Calculated properties

rev-vdW-DF2//r2SCAN+rVV10 gives the reaction Zr(NH2)2* + F* + NH3(g) → Zr(NH2)3* + HF(g) at a top Zr atom (originally bonded to 6 F; already out on the surface, 6.4 Å from its lattice site) on fluorinated monoclinic ZrO2(-111), with 18.0 F per nm² (in a rebuilt form of the surface, 1.33 nm² cell) (remark: not checked against measurements; a state may be metastable; includes a rearrangement of the surface; the surface has many rebuilt forms, and lower ones may exist; the surface is metastable, as it has a lower form) an energy change on ligand uptake of 0.22 eV.